Q: What does transition-state theory on ωB97M-V//r2SCAN+rVV10 give for the reaction O-H* + O-ZnMe* → (O)2Zn* + CH4 (later ligand exchange; following O-H* + ZnMe2 → O-ZnMe* + CH4; the grafted Zn is bonded to one O of the surface) on amorphous SiO2 with 4.1 OH per nm² (1.45 nm² cell) (remark: r2SCAN+rVV10 missed its lab check on barriers; may be largely strain; one patch of a glass that a learned potential made)?
A: The log10 of the rate constant of crossing the barrier in s⁻¹ (100 °C) is -4.9, the log10 of the rate constant of crossing the barrier in s⁻¹ (200 °C) is -1.3, the log10 of the rate constant of crossing the barrier in s⁻¹ (300 °C) is 1.0 and the log10 of the rate constant of crossing the barrier in s⁻¹ (400 °C) is 2.6.

Q: What does transition-state theory on HSE06-D3(BJ)//r2SCAN+rVV10 give for the etch step (*Si)GeF3 + *Si-F → *Si + *Si + GeF4(g) (GeF4 leaving, with a neighbour's F; once the site has reacted with 2 F2; Ge in place of the reacting Si atom) on Si(100)-(2×1):F with one F on each dimer atom (1.18 nm² cell) (remark: r2SCAN+rVV10 missed its lab check on barriers)?
A: The log10 of the rate constant of crossing the barrier in s⁻¹ (25 °C) is -27.1, the log10 of the rate constant of crossing the barrier in s⁻¹ (250 °C) is -9.6 and the log10 of the rate constant of crossing the barrier in s⁻¹ (600 °C) is -0.2.

Task: estimate the transition-state theory on RPBE//r2SCAN+rVV10 result for the reaction SnH2* → Sn* + H2(g) (elimination from an adsorbed fragment; the group's H leaves with one of its own H atoms) bridging the two atoms of one dimer (Ge and Ge) on Si(001) 2×1 surface with the first layer replaced by Ge, without co-adsorbates (2.36 nm² cell) (remark: not checked against measurements; the surface rearranged as it relaxed).
Answer: log10 of the rate constant of crossing the barrier in s⁻¹ (from the start of the path, 400 °C) 7.4, log10 of the rate constant of crossing the barrier in s⁻¹ (from the start of the path, 600 °C) 8.7, log10 of the rate constant of crossing the barrier in s⁻¹ (from the start of the path, 800 °C) 9.5 and log10 of the rate constant of crossing the barrier in s⁻¹ (from the start of the path, 1000 °C) 10.0